First-principles data

At the r2SCAN+rVV10 with HSE06 band edges level, the Os (0001)/1L MoTe2 contact (remark: this method failed a lab check: a barrier's change between two contacts, against spectra) shows an electron barrier of 0.733 eV and a hole barrier of 0.643 eV.

At the r2SCAN+rVV10 with HSE06 band edges level, Pm-3m Ti3AlN(111) on R-3 MgPdF6(0001) (remark: this method failed a lab check: a barrier's change between two metals on one substrate) shows an electron barrier of 0.738 eV and a hole barrier of 3.50 eV.